Compound	Space group	Theory	3d-projected electron count per Cu site in the occupied bands	Cu 3d-band center vs. E<sub>F</sub> (occupied states) [eV]	3p-projected electron count per Al site in the occupied bands	Al 3p-band center vs. E<sub>F</sub> (occupied states) [eV]
Ca2CuAl7	P-4m2	DFT (r2SCAN)	9.7	-3.26	2.5	-3.08